DFT results

Formula & Space group & Case & Functional & Remark & Result \\
\hline
RbKAuBi & Ama2 & Te$_{Bi}$ center, substitution level 1/8 & r2SCAN & doubtful & ΔE$_{sub}$ -0.46 eV \\
Ge3Si & R-3 & Mn substituting for Si, 1 in 16 & r²SCAN+rVV10 & - & mean density of states in a window of roughly ±0.4 eV centred on E$_{F}$ 0.123 states/eV per atom; spin polarization near E$_{F}$ 8.36 %; cell spin magnetic moment 3.749 μB; largest single-site spin moment (m$_{max}$) 3.662 μB \\
Nb$_{3}$GeC & Cmcm & - & PET-OMat-S (machine-learned potential) & - & Θ$_{D}$ (elastic) 448.9 K \\
IrRhAl$_{4}$ (010) surface & C2/m & 5.4 Å thin film & vdW-DF3-opt2 & - & workfunction 4.89 eV \\